| formula | space group | case | functional | remark | result |
|---|---|---|---|---|---|
| hexagonal ZrMoN₂ | P6̄m2, No. 187 | - | PET-OMAD-S (machine-learned potential) | - | bulk modulus B0 277 GPa |
| BN | Fmm2 | +1.8% shear strain between [001] and [010] | r2SCAN+rVV10 | - | mean NN distance 1.443 angstrom; smallest first-neighbour distance of boron 1.443 angstrom; maximum distance from B to its first-shell neighbors 1.444 angstrom |
| cubic CdPo | F4̄3m, No. 216 | - | PBEsol+SOC | without LO-TO splitting | highest Γ-point phonon frequency 119 1/cm |
| monoclinic K₃Ag₂AuF₆ | C2/m, No. 12 | - | r2SCAN+D3(BJ)-ATM | - | V/N 20 Å^3/atom |